First-principles data

Q: What does RPBE ΔSCF on r2SCAN+rVV10 geometries give for a C atom (in C5O5W; bonded to O and W; one of 3 alike) of the adsorbed product of the step W(CO)6 → W(CO)5* + CO* on bare Cu(111) (coverage 1.14 per nm²) (remark: its lab check passed, but had no case like this; the product may have lower forms)?
A: The binding energy of the C 1s photoemission line (zero at the Fermi level, calibrated using one measured line) is 285.84 eV.

Task: estimate the r2SCAN ΔSCF on r2SCAN+rVV10 geometries result for a C atom (in a molecule with no bond to the surface; bonded to 3 H and C; one of 2 alike) of intact adsorbed Hf(MeCp)2Me(OMe) on β-Si3N4 (0001) with surface densities of 6.0 nm⁻² for NH2 and 6.0 nm⁻² for NH (coverage 0.67 per nm²) (remark: its lab check passed, but had no case like this).
Answer: E_B(C 1s) (adsorbate-free surface E_vac = 0, calibrated to one experimental line) 289.17 eV

Q: What does PBEsol ΔSCF on r2SCAN+rVV10 geometries give for a C atom (in C2H6N; bonded to 3 H and N; one of 2 alike) of reacted Ta(NMe2)5 (split into C8H24N4Ta (on Ge) and C2H6N (on Ge)) on clean Ge(100)-p(2×2) surface with asymmetric dimers (coverage 0.78 per nm²) (remark: its lab check passed, but had no case like this; other products may be lower)?
A: The E_B(C 1s) (adsorbate-free surface E_vac = 0, calibrated to one experimental line) is 289.88 eV.

Task: estimate the HSE06 ΔSCF on r2SCAN+rVV10 geometries result for a C atom (bonded to 3 H and C; one of 3 alike) of intact adsorbed AlEt3 on (2×1)-reconstructed Si(100) surface with each dimer atom capped by one F (coverage 0.85 per nm²) (remark: its lab check passed, but had no case like this; at best metastable, as a reacted form is lower).
Answer: E_B(C 1s) (adsorbate-free surface E_vac = 0, calibrated to one experimental line) 289.37 eV

Task: estimate the r2SCAN ΔSCF on r2SCAN+rVV10 geometries result for a C atom (in C4H13AlN; bonded to 3 H and N; one of 2 alike) of the adsorbed product of the step O-H* + AlH3(NEtMe2) → O-AlH2(NEtMe2)* + H2 on hydroxylated (0001) surface of α-Al2O3 with a bridging OH density of 15.3 nm⁻² (coverage 0.73 per nm²) (remark: its lab check passed, but had no case like this; the product may have lower forms).
Answer: E_B(C 1s) (adsorbate-free surface E_vac = 0, calibrated to one experimental line) 290.18 eV

Task: estimate the PBEsol ΔSCF on r2SCAN+rVV10 geometries result for a C atom (in C5H16NSi, which has no bond to the surface; bonded to 3 H and Si; one of 3 alike) of reacted SiMe3(NMe2) (turned into C5H16NSi (with H from the slab, with no bond to the surface)) on amorphous Ta2O5 surface with OH at an areal density of 4.7 nm⁻² (coverage 0.79 per nm²) (remark: its lab check passed, but had no case like this; one small patch, and a learned potential made the glass; the surface is metastable, as it has a lower form; other products may be lower).
Answer: E_B(C 1s) (adsorbate-free surface E_vac = 0, calibrated to one experimental line) 289.77 eV

Task: estimate the RPBE ΔSCF on r2SCAN+rVV10 geometries result for a C atom (bonded to H and 2 C, and to Ru of the surface; C-C 1.44 to 1.45 Å, C-surface Ru 2.40 Å) of intact adsorbed CpH on Ru(0001)-p(2×2)-O (θ = 1/4, hcp sites) (coverage 0.99 per nm²) (remark: its lab check passed, but had no case like this; a bond of the surface opens).
Answer: binding energy of the C 1s photoemission line (zero at the Fermi level, calibrated using one measured line) 284.31 eV

Q: What does PBEsol ΔSCF on r2SCAN+rVV10 geometries give for a C atom (in C6H18N3Ti; bonded to 3 H and N; one of 6 alike) of the adsorbed product of the step O-H* + Ti(NMe2)4 → O-Ti(NMe2)3* + HNMe2 on hydroxylated cubic bixbyite In2O3(111) (3.4 bridging OH/nm²) (coverage 0.56 per nm²) (remark: its lab check passed, but had no case like this; the product may have lower forms)?
A: The E_B(C 1s) (adsorbate-free surface E_vac = 0, calibrated to one experimental line) is 289.75 eV.